{"formula": "AlC3Mn2Ti2", "sg": "P63/mmc", "case": "double counting: fixed, kelvin: 600", "xc": "PBEsol+DMFT at 600 K with a fixed double counting", "magnetic ions' share of the states at the poorer edge of the gap by DMFT, taken as 0 if there is no gap or a wide band sets it [%]": 0.0}